First-principles data

Within rev-vdW-DF2, InAlS2 (indium aluminum sulfide) (I-42d) is found to have a mean electron effective mass of 0.38 electron masses. O6 Te1 W1 (P3) was studied in PBEsol, where its mean electron effective mass equals 0.67 electron masses. Within r2SCAN+D3(BJ), Br3 Se1 (Cm) (in the TeBr3 lattice) (remark: doubtful) is found to have a mean electron effective mass of 1.86 electron masses. fcc argon was studied in vdW-DF3-opt2, where its mean electron effective mass equals 0.55 electron masses. Experimentally, Ar (Fm-3m) has an electron mass of 0.45 m_e (solid, from Wannier series of CH3I impurity, impurity exciton spectra). Within LDA, C6Cl2N2S4 (P21/c) (at 4 GPa) is found to have a mean electron effective mass of 1.02 electron masses. Within r2SCAN+D4, C5H5FBrN (P21/m) (pressurized to 1.5 GPa) (remark: doubtful) is found to have a mean electron effective mass of 1.93 electron masses. Ag1 Ga1 Mg2 Se1 Te3 (Cc) was studied in MS1, where its mean electron effective mass equals 0.15 electron masses. ScAgSe2 (scandium silver selenide) (P-3m1) was studied in mBEEF, where its mean electron effective mass equals 0.72 electron masses.